A (111) slab of La2GaGe2 [C2/m] was studied in DFT-r2SCAN, where its specific surface energy equals 0.96 J/m².